First-principles data

TiV3 in No. 123
functional: DFT (PBEsol)
mean atomic volume: 14 Å^3/atom

Ca4InGa5Si2 in No. 44
functional: PET-OMat-S (machine-learned potential)
heat of formation: -0.4 eV atom⁻¹

MnP-type NiSi
functional: rSCAN
remark: doubtful
DOS within ~0.2 eV of EF: 0.234 states/eV per atom

InGa4P2Sb3 in No. 160, pressurized to 4 GPa
functional: rVV10
DOS within ~0.2 eV of EF: 0.031 states/eV per atom

BaSnS3 in No. 12
functional: DFT (PBEsol)
remark: doubtful
low-frequency dielectric constant: 22

MgGa2GeN4 in No. 121
functional: HSE06 hybrid DFT
softest optical mode frequency at q = 0 (negative if unstable): 211.3 cm^-1

SnSi4C in No. 44
functional: OFR2
mean atomic volume: 18 Å^3/atom

Cd3ZnTe4 in No. 8
functional: r2SCAN meta-GGA
mean atomic volume: 34 Å^3/atom